DFT results

Task: estimate the TPSS result for Cd$_{3}$SeTe$_{2}$ (space group Imm2).
Answer: volume 33.8 Å³ per atom

Q: What does DFT (r2SCAN) give for Mn$_{3}$RhN (space group Pm$\bar{3}$m)?
A: The calculated band gap is 0.00 eV.

Task: estimate the DFT (r2SCAN) result for In$_{3}$Bi (space group Fm$\bar{3}$m).
Answer: density of states within about 0.2 eV of the Fermi level 0.549 states/eV per atom

Q: What does hybrid DFT (HSE06) give for a sheet of BiSbTe3?
A: The calculated band gap is 1.17 eV.

Task: estimate the DFT (PBEsol) result for B2 NiMn.
Answer: lattice constant a 2.869 Å, density 7.992 g/cm³, mean distance to the nearest neighbour 2.484 Å, shortest distance from Mn to its first shell of neighbours 2.484 Å and longest distance from Mn to its first shell of neighbours 2.484 Å
When it is measured, a = 2.97 Å (β, cubic, powder, precipitate isolated from aged Fe-Ni-Mn martensite, X-ray diffraction).

Q: What does DFT (PBE) give for ScCo$_{3}$P$_{2}$ (space group P6/mmm) (+2.4% shear strain between [1-100] and [0001])?
A: The mean distance to the nearest neighbour is 2.334 Å, the shortest distance from Sc to its first shell of neighbours is 2.893 Å and the longest distance from Sc to its first shell of neighbours is 3.429 Å.

Task: estimate the PET-MAD-S 1.6 (machine-learned potential) result for InScN2 (space group Pna21).
Answer: volume 15.0 Å³ per atom

Q: What does DFT (r2SCAN) give for Cd3STe2 (space group Cm) (+2.4% biaxial strain in the (001) plane)?
A: The volume is 32.6 Å³ per atom.

Q: What does MACE-MPA-0 (machine-learned potential) give for Ti3ZrO8 (space group I-42m)?
A: The volume is 10.8 Å³ per atom.

Task: estimate the DFT (PBE) result for CdBe4Se5 (space group I-4m2).
Answer: density 4.630 g/cm³, mean distance to the nearest neighbour 2.297 Å, lattice constant a 3.760 Å, lattice constant c 27.57 Å and mean distance from the Be site to its 4 nearest neighbours 2.264 Å

Q: What does DFT (PBE) give for an isolated sheet of ordered Cd$_{0.5}$Zn$_{0.5}$Cl$_{2}$?
A: The lattice constant a is 3.734 Å, the lattice constant b is 6.510 Å, the mean distance to the nearest neighbour is 2.525 Å, the height between the outermost atoms is 2.848 Å, the shortest distance from Cl to its first shell of neighbours is 2.484 Å and the longest distance from Cl to its first shell of neighbours is 2.651 Å.

Q: What does PW91 give for Ta2O5 (space group Pmmn) (+1.5% biaxial strain in the (100) plane)?
A: The calculated band gap is 2.30 eV.
Experiment gives unstrained Ta2O5 (phase not stated) a band gap of 4.2 eV (300 K).

Task: estimate the MS2 result for B2 MgSc (+0.8% uniaxial strain along [110]).
Answer: density of states within about 0.2 eV of the Fermi level 1.053 states/eV per atom and mean Fermi velocity 3.663 10⁵ m/s

Task: estimate the LAK result for Ag$_{5}$NiSn$_{2}$ (space group Pmm2) (+2.4% uniaxial strain along [001]).
Answer: volume 19.7 Å³ per atom

Task: estimate the DFT (PBE) result for ZrSiGe$_{2}$ (space group Amm2).
Answer: density of states within about 0.2 eV of the Fermi level 0.455 states/eV per atom, mean Fermi velocity 4.414 10⁵ m/s, shear modulus (Hill average) 35.89 GPa, Young's modulus (Hill average) 94.02 GPa, Poisson's ratio (Hill average) 0.310 and longitudinal speed of sound in a polycrystal 5.012 km/s

Task: estimate the DFT-LDA result for SnSi$_{5}$C$_{3}$Ge$_{3}$ (space group Pm).
Answer: density of states within about 0.4 eV of the Fermi level 0.230 states/eV per atom